crystal & case & theory & remark & E_ads for reactive adsorption from the gas phase (negative if exothermic) [eV] \\
\hline
HBr(ads) on TiN(111) with NH termination, one NH on every next nitrogen lattice site & coverage 1.08 per nm², reacted: split into Br (unbound) and H (on N), 1 Br-H bond opened & rev-vdW-DF2 & not checked against measurements; an idealized termination; other products may be lower & -0.89 \\
acetic acid adsorbed on bare bixbyite Y2O3(111) & coverage 0.52 per nm², reacted: split into C2H3O2 (on Y) and H (on O), 1 O-H bond opened & rev-vdW-DF2//r²SCAN+rVV10 & other products may be lower & -3.15 \\
GaMe3 adsorbed on bare In0.5Ga0.5As(110) & coverage 0.69 per nm², reacted: split into GaC2H6 (on As) and CH3 (on Ga), 1 Ga-C bond opened & r²SCAN+rVV10 & this method missed its lab check; the alloy is an ordered stand-in; other products may be lower & -1.41 \\
N atom adsorbed on bare GaN(101̄0) & coverage 1.01 per nm², reacted: N2 (with N from the surface, unbound) & rev-vdW-DF2//r²SCAN+rVV10 & not checked against measurements; other products may be lower & -4.05 \\